GGA-PBEsol run on GaInSe4Tl2 (P2/m), (001) in-plane biaxial strain of +0.5% finished: atomic volume = 25.1 Å³ per atom
PET-OMat-S (machine-learned potential) run on Fe2Mn2Ni5Pt (P4mm), under uniaxial strain of -1% in the [001] direction finished: atomic volume = 12.1 Å³ per atom